Simulation summary

[RPBE on rescaled PBEsol geometries] cubic Ni [Fm-3m], type-B ledge (close-packed, with a triangular microfacet as its riser) on the (111)-oriented surface, no reconstruction, monolayer-high, from the (775) vicinal surface with 13.4 Å wide terraces (remark: the same calculation in r2SCAN+rVV10 missed its lab check): energy to form one repeat length of step edge = 328 meV, formation energy per unit length of step edge = 130.5 meV/Å
[LDA on rescaled PBEsol geometries] hexagonal Co [P63/mmc], [0001] step on the (10-10) surface, one-layer step derived from non-reconstructed vicinal (4-1-30), 8.6 Å terraces capped by a narrowly spaced plane pair, second most energetically favorable edge termination at the PBEsol level, its lowest-coordination site being Co with 5 nearest neighbors (remark: the same calculation in r2SCAN+rVV10 missed its lab check): energy to form one repeat length of step edge = 1174 meV, formation energy per unit length of step edge = 299.5 meV/Å